- reactant complex of the gas-phase oxidative addition MoCp2 + N2H4 → Mo(NH2)2Cp2, total spin 1: ωB97X-D3(BJ) entropy difference ΔS vs. free reactants (298 K, 1 bar) -126.5 J/(mol K), total Hirshfeld charge of the reactant 1 fragment 0.04 e, excess of spin-up over spin-down electrons on the first reactant's atoms 1.97
- reactant complex of the gas-phase protolysis NbH3Cp2 + HCOOH → NbH3(HCOO)Cp + CpH, singlet spin state: ωB97X-D3(BJ) entropy difference ΔS vs. free reactants (298 K, 1 bar) -152.4 J/(mol K), total Hirshfeld charge of the reactant 1 fragment 0.06 e
- gas-phase reactant complex of VOCl$_{3}$ + (CH$_{3}$)$_{3}$CNH$_{2}$ -> VO((CH$_{3}$)$_{3}$CNH)Cl$_{2}$ + HCl (protolysis), singlet spin state: ωB97X-D3(BJ) entropy difference ΔS vs. free reactants (298 K, 1 bar) -183.3 J/(mol K), total Hirshfeld charge of the reactant 1 fragment -0.29 e
- post-reaction complex for the gas-phase ligand metathesis PtCl2(CO)2 + Ga(CH3)3 → Pt(CH3)Cl(CO)2 + Ga(CH3)2Cl, spin multiplicity 1: ωB97X-D3(BJ) entropy difference ΔS vs. free reactants (298 K, 1 bar) -163.7 J/(mol K), chlorine–gallium interatomic distance for the additional bond joining the reactants 2.51 Å, MBO(Cl–Ga) for the additional bond between reactants 1 and 2 0.35, total Hirshfeld charge of the reactant 1 fragment 0.05 e
- complex of InBrF$_{2}$ with BBr$_{2}$F formed when InF$_{3}$ and BBr$_{3}$ exchange ligands in the gas phase, singlet spin state: ωB97X-D3(BJ) entropy difference ΔS vs. free reactants (298 K, 1 bar) -167.8 J/(mol K), fluorine–boron interatomic distance for the additional bond joining the reactants 1.49 Å, MBO(F–B) for the additional bond between reactants 1 and 2 0.81, total Hirshfeld charge of the reactant 1 fragment 0.20 e
- SiH$_{2}$N(CH$_{3}$)$_{2}$···HF product complex formed by gas-phase abstraction from SiH$_{3}$N(CH$_{3}$)$_{2}$ by atomic fluorine, in the doublet electronic state: ωB97X-D3(BJ) entropy difference ΔS vs. free reactants (298 K, 1 bar) -112.7 J/(mol K), total Hirshfeld charge of the reactant 1 fragment 0.28 e, excess of spin-up over spin-down electrons on the first reactant's atoms 1.00
- encounter complex for gas-phase conversion of Rh(CH$_{2}$CHCH$_{2}$)$_{3}$ and Zn(C$_{2}$H$_{5}$)$_{2}$ into Rh(CH$_{2}$CHCH$_{2}$)$_{2}$(C$_{2}$H$_{5}$) and Zn(CH$_{2}$CHCH$_{2}$)(C$_{2}$H$_{5}$) by ligand exchange, singlet spin state: ωB97X-D3(BJ) entropy difference ΔS vs. free reactants (298 K, 1 bar) -196.8 J/(mol K), total Hirshfeld charge of the reactant 1 fragment 0.14 e
- reactant complex of the gas-phase protolysis Mo((CH3)3CN)2Cl2 + N2H4 → Mo((CH3)3CN)2(NH2NH)Cl + HCl, singlet spin state: ωB97X-D3(BJ) entropy difference ΔS vs. free reactants (298 K, 1 bar) -173.3 J/(mol K), total Hirshfeld charge of the reactant 1 fragment -0.18 e
- intermediate of the gas-phase ligand exchange TaH3Cp2 + AlH3 → TaH4Cp + AlH2Cp, singlet spin state, old bonds retained alongside the new: ωB97X-D3(BJ) entropy difference ΔS vs. free reactants (298 K, 1 bar) -149.4 J/(mol K), tantalum–aluminum interatomic distance for the additional bond joining the reactants 2.70 Å, MBO(Ta–Al) for the additional bond between reactants 1 and 2 0.47, tantalum–hydrogen interatomic distance for the additional bond joining the reactants 1.89 Å, MBO(Ta–H) for the additional bond between reactants 1 and 2 0.46, total Hirshfeld charge of the reactant 1 fragment 0.00 e
- Si(OCH$_{2}$)(OCH$_{3}$)$_{3}$···HF product complex formed by gas-phase abstraction from Si(OCH$_{3}$)$_{4}$ by atomic fluorine, in the doublet electronic state: ωB97X-D3(BJ) entropy difference ΔS vs. free reactants (298 K, 1 bar) -94.9 J/(mol K), total Hirshfeld charge of the reactant 1 fragment 0.27 e, excess of spin-up over spin-down electrons on the first reactant's atoms 1.00
- reactant complex of the gas-phase protolysis Rh(CH2CHCH2)3 + CH3C(O)OH → Rh(CH2CHCH2)2(CH3C(O)O) + CH3CHCH2, singlet spin state: ωB97X-D3(BJ) entropy difference ΔS vs. free reactants (298 K, 1 bar) -164.9 J/(mol K), total Hirshfeld charge of the reactant 1 fragment 0.04 e
- the reactant complex of the gas-phase reaction Ru(C2H5)Cp(CO)2 + Si(CH3)(OSiH3)3 → Ru(C2H5)(CH3)(CO)2 + Si(OSiH3)3(cyclo[CHCHCHCHCH]), singlet; second reactant: a molecular model of a methyl; surface modeled: a low-k organosilicate: ωB97X-D3(BJ) entropy difference ΔS vs. free reactants (298 K, 1 bar) -180.6 J/(mol K), total Hirshfeld charge of the reactant 1 fragment 0.03 e
- the reactant complex of the gas-phase protolysis SiCl(CH3)(OH)2 + H2O → SiCl(OH)3 + CH4, singlet: ωB97X-D3(BJ) entropy difference ΔS vs. free reactants (298 K, 1 bar) -134.4 J/(mol K), total Hirshfeld charge of the reactant 1 fragment -0.05 e
- reactant complex (RC) for the insertion reaction SiH$_{3}$N(CH$_{3}$)$_{2}$ + GeH$_{2}$ → CH$_{3}$N(CH$_{3}$)SiH$_{2}$GeH$_{3}$ in the gas phase, singlet spin state: ωB97X-D3(BJ) entropy difference ΔS vs. free reactants (298 K, 1 bar) -165.6 J/(mol K), nitrogen–germanium interatomic distance for the additional bond joining the reactants 2.14 Å, MBO(N–Ge) for the additional bond between reactants 1 and 2 0.47, total Hirshfeld charge of the reactant 1 fragment 0.24 e
- Al(C$_{2}$H$_{5}$)$_{2}$(NH$_{2}$)···NH$_{3}$ precursor complex on the gas-phase protolysis pathway to Al(C$_{2}$H$_{5}$)(NH$_{2}$)$_{2}$ + C$_{2}$H$_{6}$, singlet spin state: ωB97X-D3(BJ) entropy difference ΔS vs. free reactants (298 K, 1 bar) -128.7 J/(mol K), total Hirshfeld charge of the reactant 1 fragment -0.29 e
- reactant complex of the gas-phase ligand exchange Ta((CH3)3CN)(N(CH3)2)3 + BH3 → TaH((CH3)3CN)(N(CH3)2)2 + BH2N(CH3)2, singlet spin state: ωB97X-D3(BJ) entropy difference ΔS vs. free reactants (298 K, 1 bar) -161.1 J/(mol K), tantalum–boron interatomic distance for the additional bond joining the reactants 2.55 Å, MBO(Ta–B) for the additional bond between reactants 1 and 2 0.23, nitrogen–boron interatomic distance for the additional bond joining the reactants 1.56 Å, MBO(N–B) for the additional bond between reactants 1 and 2 0.65, total Hirshfeld charge of the reactant 1 fragment 0.32 e
- intermediate on the gas-phase ligand-exchange pathway MoF$_{5}$ + Al(N(CH$_{3}$)$_{2}$)3 -> Mo(N(CH$_{3}$)$_{2}$)F$_{4}$ + Al(N(CH$_{3}$)$_{2}$)2F, doublet, old and new bonds both present: ωB97X-D3(BJ) entropy difference ΔS vs. free reactants (298 K, 1 bar) -198.5 J/(mol K), total Hirshfeld charge of the reactant 1 fragment -0.10 e, excess of spin-up over spin-down electrons on the first reactant's atoms 0.99
- reactant complex of the gas-phase abstraction Cu(iPr-amd) + O → Cu(CH3CH(CH3)NC(CH2)NCH(CH3)CH3) + OH, triplet; iPr-amd: N,N'-diisopropylacetamidinate: ωB97X-D3(BJ) entropy difference ΔS vs. free reactants (298 K, 1 bar) -111.6 J/(mol K), copper–oxygen interatomic distance for the additional bond joining the reactants 1.76 Å, MBO(Cu–O) for the additional bond between reactants 1 and 2 1.12, total Hirshfeld charge of the reactant 1 fragment 0.36 e, excess of spin-up over spin-down electrons on the first reactant's atoms 0.86
- ScBr$_{2}$F···HF precursor complex on the gas-phase protolysis pathway to ScBrF$_{2}$ + HBr, singlet spin state: ωB97X-D3(BJ) entropy difference ΔS vs. free reactants (298 K, 1 bar) -123.3 J/(mol K), total Hirshfeld charge of the reactant 1 fragment -0.13 e
- reactant complex of the gas-phase oxidative addition NbCp(CO)3 + CH3OH → NbH(CH3O)Cp(CO)3, singlet spin state: ωB97X-D3(BJ) entropy difference ΔS vs. free reactants (298 K, 1 bar) -160.2 J/(mol K), total Hirshfeld charge of the reactant 1 fragment -0.21 e
- product-side complex in the gas-phase protolytic ligand exchange Co(CH$_{2}$CHCH$_{2}$)(CO)$_{3}$ + HI → CoI(CO)$_{3}$ + CH$_{3}$CHCH$_{2}$, singlet spin state: ωB97X-D3(BJ) entropy difference ΔS vs. free reactants (298 K, 1 bar) -139.8 J/(mol K), r(C-I) for the shorter additional inter-reactant bond 2.96 Å, C–I Mayer bond order (shorter extra bond linking the reactants) 0.12, d(C–I) of the longer extra bond linking the two reactants 2.97 Å, MBO(C–I) for the longer additional inter-reactant bond 0.12, total Hirshfeld charge of the reactant 1 fragment 0.18 e
- complex of BH$_{2}$CH$_{3}$ with AlH$_{2}$(CH$_{3}$) formed when BH(CH$_{3}$)$_{2}$ and AlH$_{3}$ exchange ligands in the gas phase, singlet spin state: ωB97X-D3(BJ) entropy difference ΔS vs. free reactants (298 K, 1 bar) -150.3 J/(mol K), boron–aluminum interatomic distance for the additional bond joining the reactants 2.19 Å, MBO(B–Al) for the additional bond between reactants 1 and 2 0.36, boron–hydrogen interatomic distance for the additional bond joining the reactants 1.30 Å, MBO(B–H) for the additional bond between reactants 1 and 2 0.51, hydrogen–aluminum interatomic distance for the additional bond joining the reactants 1.74 Å
- the reactant complex of the gas-phase abstraction Cu(acac)2 + NH2 → Cu(CH3C(O)CHC(CH2)O)(acac) + NH3, triplet; acac: acetylacetonate: ωB97X-D3(BJ) entropy difference ΔS vs. free reactants (298 K, 1 bar) -98.4 J/(mol K), total Hirshfeld charge of the reactant 1 fragment 0.06 e, excess of spin-up over spin-down electrons on the first reactant's atoms 1.00
- an intermediate of the gas-phase ligand exchange Ti(N(CH3)2)2Cl2 + Al(CH3)3 → Ti(N(CH3)2)2(CH3)Cl + Al(CH3)2Cl, singlet, with both the old and the new bonds: ωB97X-D3(BJ) entropy difference ΔS vs. free reactants (298 K, 1 bar) -201.4 J/(mol K), total Hirshfeld charge of the reactant 1 fragment 0.07 e
- product complex of the gas-phase ligand exchange Ni(CH2CHCH2)Cp + SiH(CH3)3 → NiHCp + Si(CH2CHCH2)(CH3)3, singlet spin state: ωB97X-D3(BJ) entropy difference ΔS vs. free reactants (298 K, 1 bar) -168.9 J/(mol K), total Hirshfeld charge of the reactant 1 fragment -0.03 e
- complex of Hf(CH$_{3}$)I$_{3}$ with In(CH$_{3}$)$_{2}$I formed when HfI$_{4}$ and In(CH$_{3}$)$_{3}$ exchange ligands in the gas phase, singlet spin state: ωB97X-D3(BJ) entropy difference ΔS vs. free reactants (298 K, 1 bar) -167.0 J/(mol K), iodine–indium interatomic distance for the additional bond joining the reactants 2.84 Å, MBO(I–In) for the additional bond between reactants 1 and 2 0.52, total Hirshfeld charge of the reactant 1 fragment -0.02 e
- the reactant complex of the gas-phase oxidative addition Ir(Me-amd)(CO)2 + SiH2Cl2 → Ir(Me-amd)(SiH2Cl)Cl(CO)2, singlet; Me-amd: N,N'-dimethylacetamidinate: ωB97X-D3(BJ) entropy difference ΔS vs. free reactants (298 K, 1 bar) -168.6 J/(mol K), total Hirshfeld charge of the reactant 1 fragment 0.08 e
- reactant-side complex on the gas-phase abstraction pathway from Ta(CH$_{3}$O)$_{5}$ + H to Ta(CH$_{3}$O)$_{4}$(HCHO) + H$_{2}$, in the doublet electronic state: ωB97X-D3(BJ) entropy difference ΔS vs. free reactants (298 K, 1 bar) -60.5 J/(mol K), total Hirshfeld charge of the reactant 1 fragment -0.01 e, excess of spin-up over spin-down electrons on the first reactant's atoms 0.02
- the reactant complex of the gas-phase ligand exchange WH3Br2 + AlH3 → WH4Br + AlH2Br, doublet: ωB97X-D3(BJ) entropy difference ΔS vs. free reactants (298 K, 1 bar) -151.6 J/(mol K), tungsten–aluminum interatomic distance for the additional bond joining the reactants 2.70 Å, MBO(W–Al) for the additional bond between reactants 1 and 2 0.51, hydrogen–aluminum interatomic distance for the additional bond joining the reactants 1.74 Å, MBO(H–Al) for the additional bond between reactants 1 and 2 0.38, total Hirshfeld charge of the reactant 1 fragment -0.02 e
- precursor complex for gas-phase oxidative addition, Rh(Me-amd)(CO) + CH$_{4}$ → RhH(Me-amd)(CH$_{3}$)(CO), singlet; Me-amd: N,N'-dimethylacetamidinate: ωB97X-D3(BJ) entropy difference ΔS vs. free reactants (298 K, 1 bar) -131.0 J/(mol K), total Hirshfeld charge of the reactant 1 fragment -0.05 e
- the reactant complex of the gas-phase abstraction ScCp2Cl + GeH3 → ScCp2 + GeH3Cl, doublet: ωB97X-D3(BJ) entropy difference ΔS vs. free reactants (298 K, 1 bar) -161.0 J/(mol K), scandium–germanium interatomic distance for the additional bond joining the reactants 2.88 Å, MBO(Sc–Ge) for the additional bond between reactants 1 and 2 0.45, total Hirshfeld charge of the reactant 1 fragment -0.05 e, excess of spin-up over spin-down electrons on the first reactant's atoms 0.40
- reactant complex of the gas-phase reaction MoH2Cp2 + C6H5OH → MoH2(OC6H5)Cp + CpH, singlet; second reactant: a molecular model of a phenolic hydroxyl; surface modeled: an oxidised carbon mask, or a resist: ωB97X-D3(BJ) entropy difference ΔS vs. free reactants (298 K, 1 bar) -157.4 J/(mol K), total Hirshfeld charge of the reactant 1 fragment 0.09 e